First-principles data

crystal; symmetry; system; experimental value; theory; calculated band gap [eV]
Ge3Si; C2/m; -; -; HSE06@PBE; 0.92
corundum-type Ga2O3; -; (0001) surface, slab thickness = 4.5 Å; bulk Ga2O3 (α, corundum, R-3c): band gap 5.1 eV; HSE06@PBE; 4.11